Relaxed structures from a DFT study of As substituting for Si at the coincidence interface of tetragonal WSi2(110) with Si-terminated 3C-SiC(111)

They can include metastable forms and reference structures, such as a clean host or a free molecule. Learned potentials proposed many of the starting structures, and made any amorphous part.

A slab (AsC36Si83W24, net moment 5.7 μB), relaxed in r2SCAN with the first 30 atoms held:
144
Lattice="9.0288 0 0 4.4595 7.8506 0 0 0 34.72" pbc="T T F"
Si 7.448 2.585 14.011
Si 13.433 7.814 14.011
Si 4.469 2.589 14.061
Si 10.497 2.604 14.068
Si 5.922 5.197 14.061
Si 11.966 5.221 14.061
Si 8.931 5.202 14.188
Si 7.412 7.81 14.188
Si 10.431 7.822 14.177
C 8.975 1.719 14.557
C 4.418 4.321 14.622
C 2.96 1.752 14.811
C 5.986 1.759 14.758
C 7.391 4.272 14.752
C 10.493 4.323 14.811
C 5.844 6.931 14.752
C 8.92 6.942 14.765
C 11.994 6.95 14.758
Si 8.912 1.682 16.43
Si 4.374 4.296 16.503
Si 4.36 1.635 16.777
W 6.633 2.964 16.818
Si 11.082 5.598 16.777
W 4.332 6.918 16.818
Si 2.108 0.339 16.876
Si 6.671 0.378 16.922
W 2.113 2.98 16.853
Si 8.843 4.28 16.876
Si 6.616 5.601 16.881
W 8.863 6.908 16.993
As 2.957 1.717 4.606
Si 2.976 0.124 6.53
Si 1.581 2.522 6.532
Si 4.339 2.521 6.517
Si 7.473 2.604 6.494
Si 5.961 5.212 6.483
Si 8.955 5.211 6.488
Si 11.966 5.218 6.471
Si 10.447 7.825 6.479
Si 13.45 7.825 6.489
C 5.943 1.726 7.075
C 9.007 1.726 7.082
C 4.441 4.314 7.057
C 7.459 4.341 7.129
C 10.476 4.313 7.079
C 5.954 6.975 7.083
C 8.924 6.975 7.085
C 11.949 6.952 7.114
C 2.968 1.722 7.439
Si 5.951 1.715 9.007
Si 8.989 1.719 9.013
Si 4.439 4.328 8.987
Si 7.456 4.34 9.027
Si 10.471 4.332 9.011
Si 5.94 6.963 9.015
Si 8.935 6.962 9.018
Si 11.944 6.95 9.01
Si 2.965 1.72 9.206
C 7.469 0.845 9.623
C 5.943 3.462 9.631
C 8.968 3.464 9.649
C 4.431 6.072 9.617
C 1.438 0.834 9.712
C 4.489 0.824 9.733
C 2.949 3.494 9.701
C 7.442 6.085 9.671
C 10.439 6.079 9.652
Si 7.463 0.84 11.529
Si 5.944 3.459 11.524
Si 8.966 3.463 11.549
Si 4.425 6.075 11.52
Si 1.444 0.839 11.581
Si 4.474 0.821 11.612
Si 2.947 3.483 11.565
Si 7.442 6.084 11.583
Si 10.43 6.082 11.575
C 7.451 2.586 12.131
C 13.425 7.809 12.144
C 4.449 2.577 12.183
C 10.483 2.598 12.182
C 5.932 5.203 12.168
C 8.94 5.188 12.242
C 11.945 5.221 12.183
C 10.446 7.819 12.249
C 7.405 7.824 12.256
Si 10.026 2.329 19.028
Si 3.221 3.624 19.024
W 3.253 1.012 19.135
W 7.768 1.015 19.143
Si 5.501 2.342 19.059
Si 7.739 3.604 19.079
W 5.478 4.938 19.118
W 9.994 4.942 19.135
Si 7.726 6.246 19.143
Si 12.261 6.24 19.059
Si 5.435 7.563 19.079
Si 9.984 7.56 19.143
Si 2.132 0.365 21.361
Si 6.657 0.368 21.362
Si 4.367 1.666 21.365
Si 8.889 1.667 21.369
W 2.109 2.976 21.37
W 6.622 2.975 21.379
Si 4.359 4.286 21.355
Si 8.879 4.286 21.361
Si 6.59 5.584 21.36
Si 11.115 5.587 21.365
W 4.337 6.9 21.379
W 8.853 6.902 21.398
W 3.254 1.006 23.632
W 7.772 1.017 23.645
Si 5.501 2.322 23.638
Si 10.019 2.325 23.634
Si 3.224 3.625 23.645
Si 7.749 3.63 23.643
W 5.482 4.939 23.623
W 9.991 4.944 23.632
Si 7.731 6.248 23.645
Si 12.244 6.248 23.638
Si 5.463 7.557 23.643
Si 9.977 7.555 23.652
W 2.133 2.989 25.837
Si 6.658 0.368 25.945
Si 4.365 1.662 25.937
W 6.618 2.98 25.872
Si 4.351 4.28 25.907
Si 6.609 5.594 25.908
Si 11.11 5.586 25.937
W 4.34 6.894 25.872
W 8.855 6.902 25.887
Si 2.112 0.392 25.962
Si 8.905 1.676 25.967
Si 8.892 4.254 25.962
W 5.462 4.926 28.017
W 3.242 0.996 28.087
W 7.779 1.02 28.079
W 9.976 4.938 28.087
Si 5.513 2.364 28.192
Si 3.184 3.601 28.189
Si 7.678 3.644 28.225
Si 7.709 6.235 28.189
Si 12.287 6.237 28.192
Si 5.441 7.487 28.225
Si 9.956 7.543 28.182
